{"formula": "CGeSi₁₄", "sg": "P-4m2, tetragonal", "xc": "vdW-DF", "remark": "doubtful: it includes the strain energy of another functional's geometry", "energy of formation [eV per atom]": 0.11}
{"formula": "ordered Cd₀.₅Zn₀.₅Te", "sg": "P6₃mc, hexagonal", "xc": "DFT-PBE", "energy of formation [eV per atom]": -0.44}